r²SCAN+rVV10 predicts that 1T-NbTe2 (P-3m1) has a crystal density of 7.09 g cm⁻³, a decomposition energy ΔE_d (compound minus competing phases) of 33 meV per atom, a cohesive energy E_c of 4.44 eV atom⁻¹ and an electronic DOS g(E_F) of 0.57 per eV per atom. As measured, NbTe2 (C2/m) has a density of 7.6 g/cm³.
r2SCAN meta-GGA gives Ti2Re3Al (P63/mmc) a crystal density of 11.91 g cm⁻³, a decomposition energy ΔE_d (compound minus competing phases) of 107 meV per atom, a cohesive energy E_c of 6.30 eV atom⁻¹ and an electronic DOS g(E_F) of 0.41 per eV per atom.
r2SCAN meta-GGA gives α-quartz-type GaAsO4 (P3121) a crystal density of 4.20 g cm⁻³, a decomposition energy ΔE_d (compound minus competing phases) of -60 meV per atom and a cohesive energy E_c of 4.50 eV atom⁻¹. Experiment gives it a density of 4.2 g/cm³ (hexagonal, calculated from X-ray cell).
r2SCAN meta-GGA predicts that Mg2Sc2O5 (Cmcm) has a crystal density of 3.82 g cm⁻³, a decomposition energy ΔE_d (compound minus competing phases) of 102 meV per atom and a cohesive energy E_c of 6.21 eV atom⁻¹.
r2SCAN meta-GGA gives Sr3LaH9 (Pm-3m) a crystal density of 3.47 g cm⁻³, a decomposition energy ΔE_d (compound minus competing phases) of 77 meV per atom and a cohesive energy E_c of 2.93 eV atom⁻¹.
r2SCAN meta-GGA gives Ti4InAlN2 (Pmmn) a crystal density of 5.48 g cm⁻³, a decomposition energy ΔE_d (compound minus competing phases) of 9 meV per atom, a cohesive energy E_c of 5.53 eV atom⁻¹ and an electronic DOS g(E_F) of 0.48 per eV per atom.
r2SCAN meta-GGA gives Ti4N5 (I4/m) a crystal density of 4.74 g cm⁻³, a decomposition energy ΔE_d (compound minus competing phases) of 43 meV per atom, a cohesive energy E_c of 6.46 eV atom⁻¹ and an electronic DOS g(E_F) of 0.22 per eV per atom.
r2SCAN meta-GGA predicts that Li4Cu2SbAsS8 (P1) has a crystal density of 3.10 g cm⁻³, a decomposition energy ΔE_d (compound minus competing phases) of 13 meV per atom and a cohesive energy E_c of 3.44 eV atom⁻¹.
r2SCAN meta-GGA predicts that NiPS (P213) has a crystal density of 4.74 g cm⁻³, a decomposition energy ΔE_d (compound minus competing phases) of 32 meV per atom, a cohesive energy E_c of 4.08 eV atom⁻¹ and an electronic DOS g(E_F) of 0.50 per eV per atom.
r2SCAN meta-GGA gives LaTiGe (P4/nmm) a crystal density of 6.03 g cm⁻³, a decomposition energy ΔE_d (compound minus competing phases) of 6 meV per atom, a cohesive energy E_c of 4.89 eV atom⁻¹ and an electronic DOS g(E_F) of 0.50 per eV per atom.
r2SCAN meta-GGA predicts that Sr2AlNbO6 (Fm-3m) has a crystal density of 5.50 g cm⁻³, a decomposition energy ΔE_d (compound minus competing phases) of -48 meV per atom and a cohesive energy E_c of 6.36 eV atom⁻¹.
r2SCAN meta-GGA gives Pm30CdN30S (R-3) a crystal density of 7.86 g cm⁻³.
r2SCAN meta-GGA predicts that Ge3Se4 (C2/m) has a crystal density of 5.50 g cm⁻³, a decomposition energy ΔE_d (compound minus competing phases) of 133 meV per atom, a cohesive energy E_c of 3.25 eV atom⁻¹ and an electronic DOS g(E_F) of 0.33 per eV per atom.
r2SCAN meta-GGA predicts that W3Te2Se4 (Cm) has a crystal density of 8.67 g cm⁻³, a decomposition energy ΔE_d (compound minus competing phases) of 22 meV per atom and a cohesive energy E_c of 4.71 eV atom⁻¹.
r²SCANh gives Ag14RhI3F12 (C2/m) a crystal density of 7.46 g cm⁻³ and a decomposition energy ΔE_d (compound minus competing phases) of 93 meV per atom.
r2SCAN meta-GGA gives Ta2Co2GeSi (I-42d) a crystal density of 10.82 g cm⁻³, a decomposition energy ΔE_d (compound minus competing phases) of 30 meV per atom and a cohesive energy E_c of 6.20 eV atom⁻¹.
PBE0 gives Ba23Sr6NiO30 (P1) a crystal density of 5.79 g cm⁻³ and a decomposition energy ΔE_d (compound minus competing phases) of 32 meV per atom.
r2SCAN meta-GGA predicts that Co15Pt5Cu7Ge (P-3m1) has a crystal density of 11.73 g cm⁻³, a decomposition energy ΔE_d (compound minus competing phases) of 54 meV per atom, a cohesive energy E_c of 4.72 eV atom⁻¹ and an electronic DOS g(E_F) of 0.44 per eV per atom.
r²SCAN+rVV10 predicts that SnP2N4 (Cmm2) has a crystal density of 4.17 g cm⁻³, a decomposition energy ΔE_d (compound minus competing phases) of -157 meV per atom and a cohesive energy E_c of 4.76 eV atom⁻¹.
HSEsol predicts that Cd15Zn16AlPTe31 (Cm) has a crystal density of 5.76 g cm⁻³ and a decomposition energy ΔE_d (compound minus competing phases) of 23 meV per atom.
r²SCAN+rVV10 gives Na4Ag2Se (I-42d) a crystal density of 3.74 g cm⁻³, a decomposition energy ΔE_d (compound minus competing phases) of 240 meV per atom and a cohesive energy E_c of 2.25 eV atom⁻¹.
r²SCAN+rVV10 predicts that Ag2Hg4Ni3F30 (P-1) has a crystal density of 5.94 g cm⁻³, a decomposition energy ΔE_d (compound minus competing phases) of 8 meV per atom and a cohesive energy E_c of 2.74 eV atom⁻¹.
r2SCAN meta-GGA gives Pd5Cu4Be9 (P4/mmm) a crystal density of 7.60 g cm⁻³, a decomposition energy ΔE_d (compound minus competing phases) of 27 meV per atom, a cohesive energy E_c of 4.25 eV atom⁻¹ and an electronic DOS g(E_F) of 0.30 per eV per atom.
r2SCAN meta-GGA predicts that ordered Mg0.5Cd0.5O (Pna21) has a crystal density of 5.06 g cm⁻³, a decomposition energy ΔE_d (compound minus competing phases) of 92 meV per atom and a cohesive energy E_c of 4.14 eV atom⁻¹.
r2SCAN meta-GGA gives Zn3Ti2O7 (Cmc21) a crystal density of 5.49 g cm⁻³, a decomposition energy ΔE_d (compound minus competing phases) of 68 meV per atom and a cohesive energy E_c of 5.23 eV atom⁻¹.
r²SCAN+rVV10 gives TlBi15O8F32 (P1) a crystal density of 8.89 g cm⁻³, a decomposition energy ΔE_d (compound minus competing phases) of 19 meV per atom and a cohesive energy E_c of 3.99 eV atom⁻¹.
r²SCAN+rVV10 gives MnTe2 (P-3m1) a crystal density of 6.49 g cm⁻³, a decomposition energy ΔE_d (compound minus competing phases) of -21 meV per atom, a cohesive energy E_c of 3.21 eV atom⁻¹ and an electronic DOS g(E_F) of 0.41 per eV per atom. In the lab, MnTe2 (Pa-3) shows a density of 6.15 g/cm³ (from lattice constant).
r²SCAN+rVV10 predicts that NaMg2GaTe4 (Pmn21) has a crystal density of 4.01 g cm⁻³, a decomposition energy ΔE_d (compound minus competing phases) of 29 meV per atom and a cohesive energy E_c of 3.07 eV atom⁻¹.
r²SCAN+D4 gives SbO(AsO4) (P212121) a crystal density of 4.67 g cm⁻³ and a decomposition energy ΔE_d (compound minus competing phases) of -61 meV per atom.
r2SCAN meta-GGA gives MoTeO6 (R-3) a crystal density of 5.49 g cm⁻³, a decomposition energy ΔE_d (compound minus competing phases) of 56 meV per atom and a cohesive energy E_c of 4.56 eV atom⁻¹.
r²SCAN+rVV10 gives K2PbSnCl6 (P21/c) a crystal density of 3.39 g cm⁻³, a decomposition energy ΔE_d (compound minus competing phases) of 33 meV per atom and a cohesive energy E_c of 3.34 eV atom⁻¹.
r²SCAN+rVV10 predicts that GdMg3(BF4)8 (P-1) has a crystal density of 3.08 g cm⁻³, a decomposition energy ΔE_d (compound minus competing phases) of 76 meV per atom and a cohesive energy E_c of 5.30 eV atom⁻¹.